DFT results

- bare monoclinic HfO2(001), surface Hf atom (bonded to 6 O, and to O of the adsorbate; 1.1 Å below the adsorbate-free surface's top heavy atom) beside reacted HCOOH (split into CHO2 (on Hf) and H (on O)), coverage 0.95 per nm²: HSE06 ΔSCF on r²SCAN+rVV10 geometries (remark: its lab check passed, but had no case like this; the surface is metastable, as it has a lower form; its calibration, in a metal, may not carry over; other products may be lower; less sure for a transition metal in a compound) core-level Hf 4f7/2 binding energy (from the vacuum level of the adsorbate-free surface, calibrated to one measured line) 22.41 eV